## reaction Ru(Me-amd)2(CO)2* + H* → Ru(Me-amd)(CO)2* + HMe-amd* on Ru(0001) precovered with 5.0 H per nm², 1.59 nm² cell, HMe-amd: N,N'-dimethylacetamidine, Me-amd: N,N'-dimethylacetamidinate
RPBE//rev-vdW-DF2 results
remark: the saddle has no imaginary mode on a rigid slab; the search may have missed a lower arrangement of the layer; the clean surface's value is doubtful; the barrier may be too low, as DFT didn't follow the whole path; DFT didn't follow the whole path; the clean surface's cell may differ in width
ΔE_a,app (covered − clean), with gas-phase reference states: 0.00 eV

## the reaction MoF6* → MoF5* + F* on Mo(110) precovered with 14.3 Zn per nm², 1.12 nm² cell
optB88-vdW//rev-vdW-DF2 results
remark: the same calculation in rev-vdW-DF2 missed its lab check on clean surfaces' barriers; DFT didn't follow the whole path; the clean surface's value is doubtful; it binds differently on the clean surface
ΔE_a,app (covered − clean), with gas-phase reference states: 1.18 eV

## the reaction BH* → B* + H* on Rh(111) precovered with 13.9 F per nm², 1.01 nm² cell
rev-vdW-DF2 results
remark: this method missed its lab check on clean surfaces' barriers; only an estimate, as no saddle converged
ΔE_a,app (covered − clean), with gas-phase reference states: 2.68 eV

## reaction Co(cyclo[CCHCHCHCH])* → Co* + cyclo[CCHCHCHCH]* on Co/Si-terminated CoSi(100) precovered with 15.4 Si per nm², surface cell area 1.17 nm²
rev-vdW-DF2 results
remark: this method missed its lab check on clean surfaces' barriers; the barrier may be too high, as the path starts above the reactants' lowest state; the saddle has no imaginary mode on a rigid slab; the clean surface's value is doubtful
ΔE_a,app (covered − clean), with gas-phase reference states: -0.93 eV

## reaction AlH3(N(CH3)3)* → AlH2(N(CH3)3)* + H* on Al/Ni-terminated NiAl(110) precovered with 2.4 acac per nm², 1.64 nm² cell, acac: acetylacetonate
optB88-vdW//rev-vdW-DF2 results
remark: the same calculation in rev-vdW-DF2 missed its lab check on clean surfaces' barriers; the clean surface's cell may differ in width
ΔE_a,app (covered − clean), with gas-phase reference states: 0.21 eV

## reaction Ir(acac)3* + O* → Ir(CH3C(O)CC(CH3)O)(acac)2* + OH* on Ir(111) precovered with 5.0 O per nm², 1.61 nm² cell, acac: acetylacetonate
RPBE//rev-vdW-DF2 results
remark: the barrier may be too high, as the path starts above the reactants' lowest state; the clean surface was searched harder than the layer; the clean surface's cell may differ in width
ΔE_a,app (covered − clean), with gas-phase reference states: 0.35 eV

## reaction H2* → 2 H* on Si-terminated CoSi2(111) precovered with 2.0 Co(Cp) per nm², surface cell area 1.49 nm²
r²SCAN+rVV10//rev-vdW-DF2 results
remark: the same calculation in rev-vdW-DF2 missed its lab check on clean surfaces' barriers; the clean surface was searched harder than the layer; the clean surface's cell may differ in width; the clean surface's value is doubtful; it binds differently on the clean surface
ΔE_a,app (covered − clean), with gas-phase reference states: 0.49 eV

## the reaction Cu(acac)2* → Cu(acac)* + acac* on Al-terminated θ-CuAl2(001) precovered with 2.7 CH3CH(CH2)CH3 per nm², 1.83 nm² cell, acac: acetylacetonate
optB88-vdW//rev-vdW-DF2 results
remark: the same calculation in rev-vdW-DF2 missed its lab check on clean surfaces' barriers; the surface itself rearranges; the layer rearranges into a higher form than its reference, and a lower one may exist; the search may have missed a lower arrangement of the layer; the clean surface's value is doubtful
ΔE_a,app (covered − clean), with gas-phase reference states: -0.07 eV